[HISS] HfSn2S3Se3 (R3): calculated smallest direct gap = 1.872 eV
[WC] CuPdCo (Imm2, no. 44): net moment = 0.70 μB/atom
[r²SCAN-L] HfZrMo4 (F-43m): density of states within about 0.2 eV of the Fermi level = 0.543 states/eV per atom
[sX-LDA] In₂CuPSe₂ (I4̄m2, no. 119), P = 8 GPa: volume = 22.3 Å³/atom